[r2SCAN+rVV10] Ba₂PI [R3̄m]: energy of formation = -1.71 eV per atom
[r²SCAN] WGa₄ [Im3̄m]: energy of formation = -0.09 eV per atom
[r²SCAN] Li2Cu3Ge [R-3m]: energy of formation = -0.17 eV per atom
[r²SCAN] double perovskite Ba2ScNbO6 [Fm-3m]: energy of formation = -3.43 eV per atom
[r²SCAN] Y₂CdSe₄ [P2/c]: energy of formation = -1.75 eV per atom
[r2SCAN+rVV10] LiInSe₂ [R3̄m]: energy of formation = -0.99 eV per atom
[r2SCAN+rVV10] Li₂PbCl₆ [C2/m]: energy of formation = -1.42 eV per atom
[r2SCAN+rVV10] NaAg₂TaS₄ [I4̄2m]: energy of formation = -0.79 eV per atom
[r2SCAN+rVV10] KBe4P3 [P4/mmm]: energy of formation = -0.48 eV per atom
[r²SCAN] W₂CO₂ [R3̄m]: energy of formation = -1.17 eV per atom
[r²SCAN] CuMg₂O₂F [R3̄m]: energy of formation = -2.43 eV per atom
[r²SCAN] TmNiIn [P6̄2m]: energy of formation = -0.56 eV per atom